Simulation summary

When orthorhombic Ru₂SiO₇ [C222₁] is calculated with r2SCAN+rVV10, the E_f is -1.61 eV atom⁻¹.
When Y2Fe3Os [R-3m] is calculated with r2SCAN meta-GGA, the calculated density is 8.69 g/cc, the cohesive energy per atom is 5.17 eV atom⁻¹ and the DOS at the Fermi level is 0.592 per eV per atom.
When hexagonal Ti₃Mo₂C₃N₂ [P6₃/mmc] is calculated with r2SCAN meta-GGA, the calculated density is 6.71 g/cc, the cohesive energy per atom is 6.84 eV atom⁻¹ and the DOS at the Fermi level is 0.24 per eV per atom.
We ran r2SCAN meta-GGA on tetragonal MgAlON [P4/mmm] and found that its net magnetic moment μ is 0.00 μ_B/atom.
We ran r2SCAN+rVV10 on monoclinic Ni₂Cr₂Se₅ [P2₁/m] and found that its E_f is -0.59 eV atom⁻¹.
We ran r2SCAN+rVV10 on monoclinic MoAu₅P₄ [P2₁/m] (treated as non-magnetic) and found that its calculated density is 10.82 g/cc, its cohesive energy per atom is 4.10 eV atom⁻¹ and its DOS at the Fermi level is 0.216 per eV per atom.
When triclinic MgCoSb₆ [P-1] is calculated with r2SCAN+rVV10, the net magnetic moment μ is 0.00 μ_B/atom.
We ran r2SCAN meta-GGA on rhombohedral Fe₄PS₇ [R3] and found that its B0 is 150 GPa.
When monoclinic RuV₂O₅ [C2/c] is calculated with HSE06 hybrid DFT, the E_f is -2.14 eV atom⁻¹.
When tetragonal dizinc titanate [P4₃22] is calculated with r2SCAN meta-GGA, the calculated band gap is 2.79 eV. Experimentally, Zn2TiO4 (cubic inverse spinel, Fd-3m) has an optical gap of 3.44 eV (direct Tauc plot, phase assigned within multiphase powder, diffuse reflectance Tauc plot).
When tetragonal Sr₃O₂ [P4/mmm] is calculated with r2SCAN meta-GGA, the net magnetic moment μ is 0.00 μ_B/atom.
We ran r2SCAN meta-GGA on rhombohedral Li₂Mg(CO₃)₂ [R-3] and found that its calculated density is 2.63 g/cc, its decomposition energy ΔEd (compound minus competing phases) is 18 meV/atom and its cohesive energy per atom is 5.47 eV atom⁻¹.